First-principles data

According to r2SCAN, Hf4Ti2In3N3 (C2/c) has an average Bader volume of Hf of 14.4 Å³, an average Bader volume of Ti of 10.9 Å³, an average Bader volume of In of 25.3 Å³ and an average Bader volume of N of 12.0 Å³.
At the r2SCAN level, tetragonal Ca2LaSn (P4/mmm, tetragonal) shows an average Bader volume of Ca of 18.2 Å³, an average Bader volume of La of 35.3 Å³ and an average Bader volume of Sn of 54.8 Å³.
According to r2SCAN, trigonal Ca2Au6Ga (P-3m1, trigonal) has an average Bader volume of Ca of 13.3 Å³, an average Bader volume of Au of 23.8 Å³ and an average Bader volume of Ga of 13.6 Å³.
At the r²SCAN+rVV10 level, YbYSe3 (Cmcm) shows an average Bader volume of Yb of 15.0 Å³, an average Bader volume of Y of 15.4 Å³ and an average Bader volume of Se of 31.7 Å³.
According to r2SCAN, monoclinic ordered Mg7Hf0.5Zr0.5 (Pm, monoclinic) has an average Bader volume of Mg of 16.5 Å³, an average Bader volume of Hf of 70.2 Å³ and an average Bader volume of Zr of 46.4 Å³.
According to r²SCAN+rVV10, orthorhombic TaRhSe4 (Pmn21, orthorhombic) has an average Bader volume of Rh of 14.9 Å³, an average Bader volume of Ta of 12.9 Å³ and an average Bader volume of Se of 25.8 Å³.
At the r2SCAN level, tetragonal YScAg2 (P4/mmm, tetragonal) shows an average Bader volume of Y of 16.2 Å³, an average Bader volume of Sc of 13.1 Å³ and an average Bader volume of Ag of 29.2 Å³.
According to r2SCAN, Li5TcO6 (C2/m) has an average Bader volume of Li of 2.8 Å³, an average Bader volume of Tc of 8.2 Å³ and an average Bader volume of O of 13.2 Å³.
At the r²SCAN+rVV10 level, monoclinic Cs2SiB4S9 (C2, monoclinic) shows an average Bader volume of Cs of 40.2 Å³, an average Bader volume of Si of 5.8 Å³, an average Bader volume of B of 4.1 Å³ and an average Bader volume of S of 30.7 Å³.
At the r2SCAN level, tetragonal La2PdZn4Ge3 (P-4m2, tetragonal) shows an average Bader volume of La of 22.5 Å³, an average Bader volume of Pd of 21.2 Å³, an average Bader volume of Zn of 15.2 Å³ and an average Bader volume of Ge of 22.3 Å³.
According to r²SCAN+rVV10, orthorhombic Sr3GeCl2 (Immm, orthorhombic) has an average Bader volume of Sr of 21.3 Å³, an average Bader volume of Ge of 50.6 Å³ and an average Bader volume of Cl of 34.8 Å³.
At the r2SCAN level, orthorhombic ordered Ba1.5Sr0.5Si (Pmc21, orthorhombic) shows an average Bader volume of Ba of 32.2 Å³, an average Bader volume of Sr of 25.3 Å³ and an average Bader volume of Si of 51.5 Å³.
According to r2SCAN, rhombohedral Hf3Pd4 (R-3, rhombohedral) has an average Bader volume of Hf of 13.5 Å³ and an average Bader volume of Pd of 20.7 Å³.
According to r2SCAN, orthorhombic Ir4AlB3 (Pmmm, orthorhombic) has an average Bader volume of Ir of 17.1 Å³, an average Bader volume of Al of 5.0 Å³ and an average Bader volume of B of 6.2 Å³.
At the r2SCAN level, monoclinic Y2NbC2 (C2/c, monoclinic) shows an average Bader volume of Y of 16.7 Å³, an average Bader volume of Nb of 20.3 Å³ and an average Bader volume of C of 16.8 Å³.
At the r2SCAN level, hexagonal MoGe2 (P6222, hexagonal) shows an average Bader volume of Mo of 15.1 Å³ and an average Bader volume of Ge of 15.0 Å³.
According to r²SCAN+rVV10, monoclinic CsAgBiBr6 (C2, monoclinic) has an average Bader volume of Cs of 40.5 Å³, an average Bader volume of Ag of 18.4 Å³, an average Bader volume of Bi of 22.3 Å³ and an average Bader volume of Br of 40.8 Å³.
At the r²SCAN+rVV10 level, triclinic C22H26CdCl2N6O12 (P-1, triclinic) shows an average Bader volume of N of 14.8 Å³, an average Bader volume of H of 4.5 Å³, an average Bader volume of Cd of 14.9 Å³, an average Bader volume of C of 9.8 Å³, an average Bader volume of O of 16.7 Å³ and an average Bader volume of Cl of 5.4 Å³.
At the r2SCAN level, rhombohedral Pd5Zn (R32, rhombohedral) shows an average Bader volume of Pd of 15.4 Å³ and an average Bader volume of Zn of 11.3 Å³.
According to r²SCAN+rVV10, Fr2PdH4 (P42/mnm) has an average Bader volume of Fr of 44.2 Å³, an average Bader volume of Pd of 26.8 Å³ and an average Bader volume of H of 11.2 Å³.
According to r2SCAN, Hf2Ti4Au3C3 (C2/c) has an average Bader volume of Hf of 13.4 Å³, an average Bader volume of Ti of 9.2 Å³, an average Bader volume of Au of 23.7 Å³ and an average Bader volume of C of 13.4 Å³.
At the r2SCAN level, cubic WRu2Be (Fm-3m, cubic) shows an average Bader volume of W of 13.6 Å³, an average Bader volume of Ru of 18.1 Å³ and an average Bader volume of Be of 2.8 Å³.
At the r²SCAN+rVV10 level, rhombohedral CrTi3Se8 (R-3m, rhombohedral) shows an average Bader volume of Cr of 10.3 Å³, an average Bader volume of Ti of 9.4 Å³ and an average Bader volume of Se of 28.5 Å³.
According to r2SCAN, hexagonal UMo13P9 (P-6m2, hexagonal) has an average Bader volume of U of 18.8 Å³, an average Bader volume of Mo of 14.0 Å³ and an average Bader volume of P of 15.1 Å³.
According to r2SCAN, tetragonal Mn2FeZn (P4mm, tetragonal) has an average Bader volume of Mn of 13.4 Å³, an average Bader volume of Fe of 13.4 Å³ and an average Bader volume of Zn of 14.1 Å³.
According to r2SCAN, BaY2GeN4 (Cmcm) has an average Bader volume of Ba of 23.1 Å³, an average Bader volume of Y of 13.1 Å³, an average Bader volume of Ge of 9.4 Å³ and an average Bader volume of N of 16.3 Å³.
At the r2SCAN level, hexagonal Nb3NiAl3Si2 (P-62m, hexagonal) shows an average Bader volume of Nb of 15.4 Å³, an average Bader volume of Ni of 21.9 Å³, an average Bader volume of Al of 7.0 Å³ and an average Bader volume of Si of 21.3 Å³.
At the r2SCAN level, monoclinic NaBaP3O6N3H3 (C2/m, monoclinic) shows an average Bader volume of Na of 8.9 Å³, an average Bader volume of Ba of 24.2 Å³, an average Bader volume of P of 3.1 Å³, an average Bader volume of O of 17.4 Å³, an average Bader volume of N of 15.0 Å³ and an average Bader volume of H of 2.7 Å³.
According to r2SCAN, Cu2AgZn (Pmmn) has an average Bader volume of Cu of 12.5 Å³, an average Bader volume of Ag of 16.5 Å³ and an average Bader volume of Zn of 12.3 Å³.
According to r²SCAN+rVV10, tetragonal Ca2LaInN (P4/mmm, tetragonal) has an average Bader volume of Ca of 15.0 Å³, an average Bader volume of La of 24.8 Å³, an average Bader volume of In of 50.1 Å³ and an average Bader volume of N of 18.6 Å³.
At the r2SCAN level, orthorhombic CuPtSbSe3 (P212121, orthorhombic) shows an average Bader volume of Cu of 14.5 Å³, an average Bader volume of Pt of 21.5 Å³, an average Bader volume of Sb of 24.1 Å³ and an average Bader volume of Se of 24.7 Å³.
At the r2SCAN level, tetragonal ZrPd5Sn (P4/mmm, tetragonal) shows an average Bader volume of Zr of 12.4 Å³, an average Bader volume of Pd of 18.2 Å³ and an average Bader volume of Sn of 18.0 Å³.